crystal; symmetry; case; method; remark; N-Ga bond length (3 nearest Ga atoms) [Å]; stretching force constant between nitrogen and each of its 3 nearest gallium atoms [eV/Å²]; minimum nitrogen–zinc separation r_min [Å]; N–Zn stretching force constant for the nearest Zn atom [eV/Å²]
indium gallium zinc oxide (ZnInGaO4); R3m, No. 160; N substituting for O (N_O), ordered model, (3 Ga + 1 Zn)-coordinated O site, charge -1; DFT-HSE06; its small supercell probably lowers the symmetry; 1.87; 12.6; 2.29; -0.2